Al2B2Sb3P [Fmm2] / LDA (remark: doubtful: it includes the strain energy of another functional's geometry) / AlBSb$_2$–AlBP$_2$ mixing energy (P-4m2 endmembers as reference) 30.11 meV atom⁻¹